First-principles data

We ran r2SCAN, from the optical spectrum on MgSc6S8 in Fm-3m and found that its plasma frequency of the Drude term is 4.64 eV.
We ran HSEsol on CsCuZnTiSe4 in Pc and found that its atomic volume is 30.4 A^3/atom.
We ran r2SCAN on Dy2PS in R-3m and found that its minimum plasma energy over polarizations is 5.07 eV, its intermediate-to-maximum principal plasma frequency ratio is 1, its solar-weighted absorptance of a planar surface is 46 %, its daylight transmittance at a film thickness of 10 nm is 82 %, its plasmonic quality factor −ε1/ε2 at 633 nm is 0.00 and its optical reflectivity at a wavelength of 633 nm is 3 %.
When Mg3HgPo4 in Pmn21 is calculated with HSE06, the computed smallest direct gap is 1.06 eV.
We ran r2SCAN+rVV10 on InAl2Sb3 in Cc and found that its modulus of rigidity (G) is 29 GPa and its Young's modulus (Y) is 73 GPa.
When KSrBiTeO6 in P-1 (temperature: 300, bands: hse06, carriers: holes, doping: 19) is calculated with strained cells' levels (r2SCAN, without spin-orbit coupling), the deformation potential E_def of the valence band is 3.3 eV.
When BeSiN2 in P41212 is calculated with HSE06, the formation energy per atom is -1.28 eV/atom.
We ran r2SCAN+U on MgNi2O4 in I4_1/amd and found that its D_calc is 4.90 g cm⁻³ and its E_compound − E_competing phases is 37 meV atom⁻¹.
We ran r2SCAN on Mg4O in R-3m and found that its atomic volume is 17.0 A^3/atom.
We ran the Bethe-Salpeter equation for an X-ray absorption spectrum (on r2SCAN's bands) on BaAg2(O2)Br2 in I4/mmm and found that its O K-edge XANES first-peak cross section (BSE) is 4.46 Mb.
We ran r2SCAN on the Ni7Pt(111) surface in Fm-3m and found that its surface energy γ is 1.99 J m-2.
We ran r2SCAN on Al3Si9O3N13 in P6_3/m and found that its atomic volume is 10.6 A^3/atom.
When SrHfGeO5 in C2/c (temperature: 300) is calculated with Boltzmann equation in PET-MAD, on a structure that the potential relaxed and DFT didn't, the orientationally averaged κph at T = 300 K from the BTE with MLIP force constants is 2.54 W m⁻¹ K⁻¹, the largest eigenvalue of the κl tensor at 300 K (MLIP + BTE) is 3.13 W m⁻¹ K⁻¹, the lowest directional lattice thermal conductivity at 300 K from the Boltzmann transport equation with a machine-learning interatomic potential is 1.95 W m⁻¹ K⁻¹, the max-to-min anisotropy ratio of the phonon thermal conductivity at 300 K from BTE calculations with a machine-learned force field is 1.60, the κL,avg (300 K, isotopically pure, BTE, MLIP) is 2.54 W m⁻¹ K⁻¹ and the mean relative phonon linewidth at 300 K (BTE, machine-learning potential) is 3.23 %.
We ran HSE06 on MgAl2SiP4 in I-4 and found that its computed energy gap is 2.06 eV.
When Rb4Re2O9 in P2_1 is calculated with r2SCAN0, the computed energy gap is 4.58 eV.
When HgAl2SiAs4 in I-42m is calculated with r2SCAN+rVV10, the atomic volume is 23.1 A^3/atom.
We ran r2SCAN on K2LiVO4 in P2_1/c and found that its magnetization M is 0.00 Bohr magnetons per atom.
When Mg4TeSe3 in R3m is calculated with r2SCAN+rVV10, the magnetization M is 0.00 Bohr magnetons per atom.
When LiIn2 in Immm is calculated with r2SCAN, the bulk elastic modulus is 39 GPa.
When NaAu3Ga4S8 in Pbam (gap: own, wavelength: 589, thickness: 500) is calculated with r2SCAN, the computed energy of the absorption threshold above the fundamental gap is 0.20 eV, the computed Kane energy EP of the lowest direct interband transition is 0.52 eV, the index of refraction at 589 nm is 2.54 and the birefringence at 589 nm is 0.298.
We ran HSE06 on SrFe4O7 in P312 and found that its computed energy gap is 3.20 eV.
When Sc2Mg6N in P-3m1 is calculated with r2SCAN, the modulus of rigidity (G) is 38 GPa and the Young's modulus (Y) is 93 GPa.
We ran LDA on Sc2MoTc3 in P6_3/mmc and found that its D_calc is 8.12 g cm⁻³, its E_compound − E_competing phases is -7 meV atom⁻¹ and its Fermi-level density of states is 0.80 per eV per atom.
When TiSnO3 in P6322 is calculated with HSE06 with spin-orbit coupling where it matters, averaged at 300 K, over all directions, the average effective mass of holes with the HSE06 hybrid functional is 0.47 m₀.
When BaPdF5 in C2/c is calculated with HSE06, the double refraction at 193 nm calculated from HSE06 hybrid-functional bands is 0.933 and the refractive index n at 193 nm from the HSE06 band structure is 2.04.
When SbSe in P-3m1 is calculated with r2SCAN+D4, the bulk elastic modulus is 32 GPa.
When Sc10O6Se9 in C2/m is calculated with r2SCAN+rVV10, the E_compound − E_competing phases is 43 meV atom⁻¹.
In experiments on La2CuO4 (Cmce), the ordered moment is 0.5 μB (for Cu, neutron diffraction). When La2CuO4 in Cmce is calculated with r2SCAN+U, the maximum local moment m_max is 0.60 Bohr magnetons, the saturation magnetic polarisation Js is 0.00 T and the ferromagnetic stabilization energy relative to the lowest competing magnetic order is -181 meV per magnetic atom.
When MgHf2ZrN4 in P4/mmm is calculated with r2SCAN, the width of the transparency window above the lowest plasmon is 0.91 eV, the width of the energy window where the principal components of Re ε differ in sign is 0.00 eV, the C* value in CIELAB colour space is 53, the lightness L* is 74, the CIELAB a* is -13 and the yellowness (b*) is 51.
When HfGeS4 in Pnma is calculated with HSEsol, the computed energy gap is 1.68 eV.
When the (11-20) surface of MgZnSe2 in R3m is calculated with r2SCAN+rVV10, the ionization potential (IP) is 6.16 eV.
We ran r2SCAN on SrMgZnN2 in P3m1 and found that its D_calc is 4.93 g cm⁻³, its E_compound − E_competing phases is 22 meV atom⁻¹ and its cohesive energy of the solid is 3.59 eV/atom.